PBEsol ΔSCF on r2SCAN+rVV10 geometries run on silanol-terminated SiO2 (α-cristobalite, (101) face) with 4.9 single ≡Si–OH sites per nm², O atom (in C3H8ClOSi; bonded to H and Si; accepting an H bond from O, donating an H bond to O) of the adsorbed product of the step O-Si(nPr)Cl2* + H2O → O-Si(nPr)Cl(OH)* + HCl (earlier: Si(nPr)Cl3 binds at O-H and loses Cl as HCl), adsorption density 0.61 nm⁻² (remark: its lab check passed, but had no case like this; the product may have lower forms) finished: core-level O 1s binding energy (from the vacuum level of the adsorbate-free surface, calibrated to one measured line) = 538.23 eV, core-level O 1s binding-energy shift (relative to the substrate's own line) = 0.29 eV
r2SCAN ΔSCF on r2SCAN+rVV10 geometries run on hydroxylated monoclinic HfO2(-111), with 2.3 terminal OH and 2.3 bridging OH per nm², surface O atom (bonded to 3 Hf, and to Mo of the adsorbate; 1.1 Å below the adsorbate-free surface's top heavy atom) beside the adsorbed product of the step O-H* + MoF6 → O-MoF5* + HF, coverage 0.76 per nm² (remark: its lab check passed, but had no case like this; the product may have lower forms) finished: core-level O 1s binding energy (from the vacuum level of the adsorbate-free surface, calibrated to one measured line) = 535.81 eV, core-level O 1s binding-energy shift (relative to the substrate's own line) = 0.61 eV, initial-state part of the O 1s shift (relative to the substrate's own line) = 0.63 eV, final-state (screening) part of the O 1s shift (relative to the substrate's own line) = -0.02 eV
r2SCAN ΔSCF on r2SCAN+rVV10 geometries run on a-Al2O3 (7.2 F/nm²), surface O atom (bonded to 3 Al; 3.7 Å below the adsorbate-free surface's top heavy atom) beside reacted GaMe3 (split into C2H6Ga (on F) and CH3 (on Al)), adsorption density 0.90 nm⁻² (remark: its lab check passed, but had no case like this; one small patch, and a learned potential made the glass; the surface is metastable, as it has a lower form; other products may be lower) finished: core-level O 1s binding energy (from the vacuum level of the adsorbate-free surface, calibrated to one measured line) = 537.43 eV, core-level O 1s binding-energy shift (relative to the substrate's own line) = -0.29 eV, initial-state part of the O 1s shift (relative to the substrate's own line) = -0.41 eV, final-state (screening) part of the O 1s shift (relative to the substrate's own line) = 0.12 eV